Formula, Functional, F-Si bond length in the transition state (breaking bond) [angstrom], "Imaginary frequency of the transition state (magnitude, rigid slab) [cm⁻¹]", net adsorbate charge at the transition state from Bader analysis [e], ZPE correction to the forward barrier [eV]
the reaction SiHF2* → SiHF* + F* on Si-terminated MnP-type RhSi(011) (axes b < a < c), rev-vdW-DF2, 1.98, 88, -0.20, -0.02
splitting of chemisorbed SiH3F into adsorbed SiH3 and a fluorine adatom on Si-terminated CoSi2(111), rev-vdW-DF2, 1.80, 228, -0.29, -0.04
the reaction SiCl2F* → SiCl2* + F* on Si-terminated Mo3Si(110), rev-vdW-DF2, 2.43, 84, -0.81, -0.03
dissociation of adsorbed SiClF2 into adsorbed SiClF and an adsorbed F atom on Ni-terminated δ-Ni2Si(100) (axes b < a < c), rev-vdW-DF2, 2.45, 100, -0.61, -0.04